Rb$_2$TaBr$_4$F$_2$ in C2/m, monoclinic / r2SCAN+rVV10 / computed VBM–CBM gap: 1.54 eV